{"compound": "AlB2-type scandium diboride", "method": "AM05", "electronic density of states near the Fermi level (within about 0.4 eV) [states/eV per atom]": 0.303}